1. NiAl (P3m1), (11-20) surface, 6.8 Å film: PBEsol DOS near EF (about ±0.2 eV) 0.676 states/eV per atom
2. VIrGa (P-62m), (10-10) surface, 6.2 Å film: PBEsol DOS near EF (about ±0.2 eV) 1.064 states/eV per atom, near-EF spin polarization 17.16 %, maximum spin magnetic moment on a single atom 1.326 μ_B